Calculated properties

compound	symmetry	system	functional	remark	result
Mo(110), with half a layer of O in threefold hollows (2×1)	-	butanethiol adsorbed, 1.12 nm² cell	transition-state theory on optB88-vdW//r²SCAN+rVV10	not checked against measurements	Arrhenius activation energy of molecular desorption (250 °C) 1.31 eV; log10 of the rate constant of molecular desorption in s⁻¹ (150 °C) 2.2; log10 of the rate constant of molecular desorption in s⁻¹ (250 °C) 5.2; log10 of the rate constant of molecular desorption in s⁻¹ (350 °C) 7.2; log10 of the rate constant of molecular desorption in s⁻¹ (450 °C) 8.7
isolated Ru adatom on an (0001)-oriented hcp Ru surface	-	without surface reconstruction	RPBE	not checked against measurements	formation energy (against the bulk) 1.19 eV
gas-phase dissociative electron attachment e⁻ + GaH2(NMe3) → GaH2⁻ + NMe3	-	-	PBE0-D3(BJ)//ωB97X-D3(BJ)	not checked against measurements	thermochemical threshold energy at 0 K -0.21 eV
clean (001)-oriented C54 TiSi2 surface	-	C atom (in C4F5; bonded to F and 2 C) of reacted octafluorocyclobutane (split into F (on Ti), C4F5 (on Ti) and 2 × F (on Si and Ti)), adsorbate coverage of 0.64 per nm²	r²SCAN on r²SCAN+rVV10 geometries	the thin slab distorts; the surface is metastable, as it has a lower form; other products may be lower	Bader charge of C (ground state) 0.51 e; Bader charge of C (with the core hole, counting its charge) -0.47 e; adsorbate's gain of Bader electrons with the core hole (which overstates the charge transfer) 0.73
isolated Mo adatom on the bare AlN(10-10) surface	-	adsorbed without reacting with the surface	r²SCAN+rVV10	this method missed its lab check	binding energy against the free atom (positive if bound) 2.19 eV
Si(100) (2×1) reconstructed surface with every dimer atom capped by one H	-	reaction Si-H* + BuSH → Si-SBu* + H2 (BuSH = butanethiol), surface cell area 1.18 nm², p = 10 Pa	transition-state theory on HSE06-D3(BJ)//r²SCAN+rVV10	r2SCAN+rVV10 missed its lab check on sticking probabilities; with estimated vibrations	log10 of the rate constant of the reaction from the adsorbed state in s⁻¹ (250 °C) -3.6
Si3N4/GaN system (polar GaN orientations)	-	Si atom (bonded to 4 N at 1.72 to 1.84 Å; 1.3 Å into the amorphous Si3N4 from the interface at the N face (000-1) of GaN) in a stack	HSE	one small model of the interface	intrinsic-atomic-orbital (IAO) charge of Si (ground state) 1.45 e
thermal ALD of RuSi on Ru/Si-terminated CsCl-type RuSi(110) from Ru(tmm)(CO)3, then SiH3CH3	-	doses: 10 Pa for 2 s then 100 Pa for 10 s, with 5 s purges, tmm: trimethylenemethane	a mean-field microkinetic model on r²SCAN+rVV10//rev-vdW-DF2 (worse than guessing on published processes)	this model missed its lab check; the model has no sink for the precursor's carbon, so any that stays limits growth; no growth of RuSi, with solid SiC favoured; that may be false, as this functional puts deposition too far uphill	net Ru growth per cycle (200 °C) 0.00 atoms/nm²; net Si growth per cycle (200 °C) 0.00 atoms/nm²; net Ru growth per cycle (300 °C) 0.00 atoms/nm²; net Si growth per cycle (300 °C) 0.00 atoms/nm²; net Ru growth per cycle (400 °C) 0.00 atoms/nm²; net Si growth per cycle (400 °C) 0.00 atoms/nm²
amorphous InGaZnO4 cooled from the melt at 3 K/ps	-	H atom (neighbours In at 1.82 Å (which has 4 O); nearest O at 2.57 and 2.75 Å) at interstitial H (charge -1; as H on metal; nearest metals In at 1.8 Å, Ga at 2.7 Å, Zn at 2.9 Å, Ga at 2.9 Å and In at 2.9 Å)	LAK on r²SCAN geometries	such values missed their lab check, which had only other elements; a learned potential made the glass; usually not the lowest form at this charge; includes a lasting rearrangement of the glass	quadrupole coupling C_Q of ²H 0.045 MHz; field-gradient asymmetry η 0.15
gaseous IrBr(CO)2	-	name: bromodicarbonyliridium	ωB97X-D3(BJ)	-	zero-point energy 0.497 eV; lowest harmonic wavenumber 16 cm-1; highest harmonic wavenumber 2191 cm-1
gas-phase reaction AlH2Me → AlH + CH4	-	-	transition-state theory on CCSD(T)//PBE0-D3(BJ)	not checked against measurements	log10 of the high-pressure rate constant in s⁻¹ (200 °C) -20.0; log10 of the high-pressure rate constant in s⁻¹ (300 °C) -14.0; log10 of the high-pressure rate constant in s⁻¹ (400 °C) -9.8
SiH3N(C(CH3)(NCH(CH3)2))(CH(CH3)2)/NiSi(111) (Ni/Si-terminated)	-	-	r²SCAN+rVV10//rev-vdW-DF2	the same calculation in rev-vdW-DF2 missed its lab check	adsorption energy (negative if bound) -1.55 eV; formation energy (against CH4(g), NH3(g), SiH4(g) and H2(g)) 5.84 eV
amorphous Ta2O5 with 4.7 OH per nm²	-	reaction O-H* + Hf(NMe2)4 → O-Hf(NMe2)3* + HNMe2 (Hf(NMe2)4 = tetrakis(dimethylamido)hafnium), 1.27 nm² cell, gas at 10 Pa	transition-state theory on ωB97M-V//r²SCAN+rVV10	r2SCAN+rVV10 missed its lab check on sticking probabilities; an upper limit; no saddle was found; one patch of a glass that a learned potential made; the slab has a lower form; with estimated vibrations	log10 of the reaction probability per collision (250 °C) 0.0
electron-impact ion-pair formation from gas-phase SiCl2Br2 giving SiCl2Br⁺ and Br⁻	-	-	ωB97M-V//ωB97X-D3(BJ)	not checked against measurements	thermochemical threshold energy at 0 K 8.30 eV
aqueous cleavage of the Ge-Ge bond of Ge(GeH3)(OH)2-GeH3 (a cluster model of germanium) by HF with H3O⁺	-	extra explicit H2O: 3, etchant: 1 mol/L, preassociated, mechanism: associative	r²SCAN-D4/SMD//B3LYP-D4	this method missed its lab check	Gibbs energy of the reactant complex relative to the separated reactants (25 °C) 2.4 kJ/mol; Gibbs energy of the first transition state relative to the separated reactants (Ge-F forms and 2 H transfers, 25 °C) 31.1 kJ/mol; Gibbs energy of the first intermediate relative to the separated reactants (adduct, 25 °C) 10.4 kJ/mol; Gibbs energy of the second transition state relative to the separated reactants (Ge-Ge breaks and 2 H transfers, 25 °C) 138.9 kJ/mol; Gibbs energy of the second intermediate relative to the separated reactants (with the bond broken and a new group on the center, 25 °C) 131.0 kJ/mol; Gibbs energy of the product complex relative to the separated reactants (25 °C) -4.0 kJ/mol
otherwise H-covered Si(110)	-	reaction Si2H5* + H* → SiH2* + SiH4(g) (elimination from an adsorbed fragment; the group's SiH3 leaves with the other site's H, and its Si atom bonds to that site) at two bonded surface atoms (Ge-Si2H5 and Ge-H), 1.25 nm² cell	r²SCAN+rVV10	not checked against measurements; a lower path may exist	activation barrier 2.67 eV; reverse barrier (from the adsorbed products) 1.28 eV
one nitrogen atom introduced into the amorphous Ti42Si8N50 structure	-	mean over sampled cells, zero-point vibrations neglected	RPBE on rescaled r²SCAN geometries	not checked against measurements; the glass itself settled at a site, which makes this unsure; a most stable site has a host atom moved to another place, and a lower one may have been missed; exchange with the host's own atoms wasn't searched, and may be easier; for H in metallic glasses such barriers are mostly above the measured ones; a learned potential made the glass	activation energy of diffusion 3.07 eV
sulfur at the Σ13 (320) symmetric tilt boundary about the [001] axis in fcc copper	-	1.45 solute atoms/nm²	RPBE	the same calculation in r2SCAN missed its lab check	segregation energy from its most stable site in bulk Cu (negative if bound) (most stable site) -0.74 eV
As-doped 3C-SiC (F-43m) with 3.7% of the C sites substituted (1.8×10²¹ cm⁻³)	-	neutral dopants in a periodic supercell, undoped r2SCAN lattice parameters, without SOC	HSE06 on r²SCAN geometries	not checked against measurements	shift of the valence band edge on doping (aligned at the host's cores) 0.139 eV; spectral weight kept by the valence band edge 80 %; share of the valence band edge on As 14 %; shift of the conduction band edge on doping (aligned at the host's cores) -0.206 eV; spectral weight kept by the conduction band edge 98 %; share of the conduction band edge on As 3.1 %
gas-phase reaction e + Zr(NCO)4 → NCO⁺ + Zr(NCO)3 + 2e	-	-	B2GP-PLYP-D3(BJ)//ωB97X-D3(BJ)	not checked against measurements	thermochemical threshold energy at 0 K 17.04 eV
amorphous oxide with a metal composition of In:Ga:Zn = 4:2:3	-	O atom (bonded to 2 In and 2 Ga at 1.87 to 2.47 Å), quenched structure 3, no defects	r²SCAN	such values missed their lab check; a learned potential made the glass	quadrupole coupling C_Q of ¹⁷O -2.70 MHz; field-gradient asymmetry η 0.82
cassiterite (SnO2)	-	Au incorporated on the Sn sublattice (Au_Sn)	HSE	a lower state may be missing	zero phonon line (hole capture at charge 0) 1.87 eV; relaxation energy (hole capture at charge 0) 1.12 eV; mean phonon energy (hole capture at charge 0) 61 meV; lower bound on the Huang Rhys factor (hole capture at charge 0) 18.3; classical barrier to nonradiative capture (hole capture at charge 0) 0.13 eV; emission peak if radiative (hole capture at charge 0) 0.75 eV
O in place of N in the a-Al2O3 stack between TiN(001) electrodes, with an added 5.2 O/nm²	-	N = 8.6×10¹³ cm⁻², inside the electrode at 4.3 Å from interface 1, first shell of 6 Ti	LAK	one site in one model; not checked against measurements	formation energy at the electrode's Fermi level (against O2 molecules and N2 molecules) -1.63 eV
hexagonal La2O3	P-3m1	Re on La's site	G₀W₀@r²SCAN + r²SCAN relaxation energies	spin-orbit coupling matters here, and is left out; less sure for a partly filled d or f shell; r2SCAN misplaces the host's 4f levels; the host's gap may be too narrow; not converged with the cell's size; not checked against measurements	transition level above valence band (+4/+3) 1.72 eV
tetragonal (P42/nmc) ZrO2 with Ce on 12.5% of the cation sites	-	clamped to the polar phase's (111) plane at -2% biaxial strain, in its own lowest orientation, one quasi-random Zr28Ce4O64 cell	r²SCAN+rVV10	-	volume per cation site 34.14 Å³; mean in-plane stress (positive if tensile) -3.0 GPa
Ir single atom on divacancy-defective freestanding h-BN monolayer	-	-	HSE06+rVV10 on r²SCAN+rVV10 geometries	the same calculation in r2SCAN+rVV10 missed its lab check	binding energy (at its deepest site, against the free atom, positive if bound) 9.24 eV; energy relative to the free atom (at the transition state for passing through) -8.66 eV; energy relative to an adatom on the pristine sheet (at its deepest site) -8.34 eV; energy relative to an adatom on the pristine sheet (at the transition state for passing through) -7.76 eV
reactant complex of the gas-phase abstraction TiCpCl3 + H → TiCpCl2 + HCl	-	spin-1/2 state	ωB97X-D3(BJ)	-	entropy at 298 K and 1 bar relative to the separated reactants -59.4 J/(mol K); total Hirshfeld charge on the first reactant's atoms 0.00 e; net spin population on the first reactant's atoms 0.01
wurtzite GaN with Sc on 16.7% of the cation sites	-	stress-free, one quasi-random Ga40Sc8N48 cell, single domain	HSE	not checked against measurements	elastic constant C11 323 GPa; elastic constant C12 137 GPa; elastic constant C13 113 GPa; elastic constant C33 312 GPa; elastic constant C44 88 GPa
gaseous ClCO	-	name: chloroformyl radical	ωB97X-D3(BJ)	-	Hirshfeld charge on the C atom 0.14 e; Hirshfeld charge on the O atom -0.14 e; Hirshfeld charge on the Cl atom 0.00 e; Hirshfeld spin population on the C atom 0.51; Hirshfeld spin population on the O atom 0.19; Hirshfeld spin population on the Cl atom 0.29
gaseous SI2⁻	-	doublet, anion of: sulfur diiodide	ωB97X-D3(BJ)	-	zero-point energy 0.034 eV
amorphous indium-gallium oxide (3:1 In:Ga)	-	In atom (bonded to 6 O; 3.88 Å from the defect) at interstitial H (charge -1; as a hydroxyl; nearest metals In at 2.6 Å, In at 2.6 Å, In at 2.6 Å, In at 2.8 Å and In at 3.1 Å)	HSE06 on r²SCAN geometries	such values missed their lab check, which had only other elements; a learned potential made the glass; it may ionize in a larger cell; metals trap two of the electrons, and in HSE06 such forms are almost never as stable as charge +1; includes a lasting rearrangement of the glass	quadrupole coupling C_Q of ¹¹⁵In -81 MHz
quartz (SiO2)	P3221	interstitial O complexed with interstitial O (O_i–O_i), charge +1, spin 1/2, about C2 symmetry, nucleus: O with 2 Si at 1.64 Å, 2.08 Å from the atom with the most spin, mean of 2 alike	r²SCAN on HSE06 geometries	-	net spin on the atom (in its Voronoi cell) -0.021 electrons